Computed values

r2SCAN+U run on BaDy₂CoO₅ in #71 finished: crystal density = 8.05 g/cm³, energy relative to competing phases = 12 meV/atom
r2SCAN+rVV10 run on Ag₂ZnBr₂Cl₂ in #31 finished: crystal density = 4.68 g/cm³, energy relative to competing phases = 54 meV/atom, cohesive energy = 2.75 eV atom⁻¹
r2SCAN run on MgIr₇ in #225 finished: crystal density = 19.95 g/cm³, energy relative to competing phases = -15 meV/atom, cohesive energy = 6.60 eV atom⁻¹, DOS(EF) = 0.73 per eV per atom
r2SCAN+rVV10 run on Sm3CuSiS7 in P63 finished: crystal density = 5.13 g/cm³, energy relative to competing phases = -62 meV/atom; vs lab value: density 5.143 g/cm³ (hexagonal, calculated from X-ray cell)